Crystal, Space group, Case, Method, Remark, Result
ordered MoS0.5SeTe0.5, "R3m, no. 160", "neutral Te monovacancy (VTe), pure-element reservoirs, 24-atom supercell", HSE06, doubtful: it includes the strain energy of another functional's geometry, E_f 2.1 eV
tin(IV) sulfide, "I41/amd, no. 141", "substitutional Ca impurity at the Sn site (CaSn), on 1 of 8 sublattice sites", WC, doubtful: it includes the strain energy of another functional's geometry, substitution energy -0.5 eV
LaRhPdSbAs (100), "P4/nmm, no. 129", 8.9 Å thick film, SevenNet-0 (machine-learned potential), -, surface energy σ 0.7 J m⁻²
HfTi4C2N3, C2/m, "neutral N-on-C antisite, 30-atom cell", optPBE-vdW, -, electronic DOS in a window of about ±0.4 eV centered on the Fermi energy 0.359 states/eV per atom
Zr3S2Se4, "C2/m, no. 12", "isolated sheet, layer number N = 1", r²SCAN+D3(BJ), -, E_f -1.6 eV per atom
Mn3Ga2Al2, -, "(100) slab, around 8 Å in thickness, indices relative to the ordered structure's axes, outermost Al exchanged for In", HISS, -, net spin moment 1.6 Bohr magnetons per atom
K4Ag2SbBi, "Amm2, no. 38", "neutral Ag monovacancy (VAg), pure-element reservoirs, 32-atom supercell", HSE06, doubtful: it includes the strain energy of another functional's geometry, E_f 1.2 eV
RhPt2Al4 (0001), "R-3m, no. 166", 13.7 Å thick film, r2SCAN, -, mean NN distance 2.541 Å; distance between the top and bottom atomic planes of the slab 11.90 Å; shortest nearest-neighbor distance 2.515 Å
palladium(IV) fluoride, "Cmce, no. 64", -, LDA, -, electronic DOS in a window of about ±0.2 eV centered on the Fermi energy 0.601 states/eV per atom
Ba2Nb13AgO18, "Fmm2, no. 42", -, HSE06, -, electronic DOS in a window of about ±0.4 eV centered on the Fermi energy 0.197 states/eV per atom
GaSe2, "P-1, no. 2", "isolated sheet, 4L", HISS, -, electron affinity (EA) 3.8 eV
NaMoF6, Fm-3m, "(001) surface, 4.2 Å film", r2SCAN, -, mean NN distance 1.928 Å; distance between the top and bottom atomic planes of the slab 3.677 Å; shortest nearest-neighbor distance 1.838 Å
Mo3Cr, "Pm-3n, no. 223", "neutral Mo on the Cr site (MoCr), periodic cell with 32 atoms", r²SCAN+SOC, -, electronic DOS in a window of about ±0.4 eV centered on the Fermi energy 0.662 states/eV per atom
TiGeO4, "I41md, no. 109", "neutral Ti monovacancy (VTi), pure-element reservoirs, 48-atom supercell", WC, doubtful: it includes the strain energy of another functional's geometry, E_f 15.2 eV
B2 TiRu (110), "Pm-3m, no. 221", 12.9 Å thick film, PBEsol, -, electronic DOS in a window of about ±0.2 eV centered on the Fermi energy 0.620 states/eV per atom
SrAuZnGa2, "I-4m2, no. 119", "neutral interstitial H (H_i), pure-element reservoirs, 25-atom supercell", r²SCAN+SOC, doubtful: it includes the strain energy of another functional's geometry, E_f 0.1 eV